DFT results

chalcopyrite ZnSiAs2 in I-42d
functional: r2SCAN meta-GGA
volume: 21.5 Å³ per atom

rhombohedral ordered Ga0.5Al0.5O in R-3m, rhombohedral
functional: DFT (PBEsol)
volume: 10.3 Å³ per atom

hexagonal CuGaZr in P63/mmc, hexagonal
functional: MACE-MPA-0 (machine-learned potential)
volume: 16.6 Å³ per atom

rhombohedral AsLu2N in R-3m, rhombohedral
functional: vdW-DF-cx
remark: doubtful: it includes the strain energy of another functional's geometry
ΔE_f: -1.65 eV/atom

monoclinic AgAl2Au in Pm, monoclinic, 3 + 3 superlattice
functional: HSE06 hybrid DFT
computed band gap: 0.00 eV

orthorhombic AlRuTi in Pmma, orthorhombic, 2 + 2 superlattice
functional: DFT (PBEsol)
mean Ru–neighbor distance (12 nearest neighbors): 2.706 Å

tetragonal BCCo2Dy in I4mm, tetragonal
functional: DFT (PBEsol)
cell parameter a: 3.406 Å
lattice parameter c: 9.517 Å
density ρ: 9.120 g/cc
average distance from each atom to its closest neighbor: 2.112 Å
mean Dy–neighbor distance (22 nearest neighbors): 3.004 Å

orthorhombic GeNi2SiY in Pma2, orthorhombic, 2 + 2 superlattice
functional: MACE-MPA-0 (machine-learned potential)
volume: 15.6 Å³ per atom